compound  space group  system  method  calculated E_g [eV]
rhombohedral ZnPbTe₂  R3m, No. 160  two-dimensional structure, thickness of 2 layers  sX-LDA  1.22
ScZrIn  -  (100) film, about 8 Å thick, with Tl for the outermost In  DFT-r2SCAN  0.00